- Co4PdNi (space group Amm2): DFT (r2SCAN) average DOS within approximately ±0.2 eV of the Fermi level 0.843 states/eV per atom, spin polarization around the Fermi energy -68.78 %, highest spin magnetic moment among all atomic sites 1.926 Bohr magnetons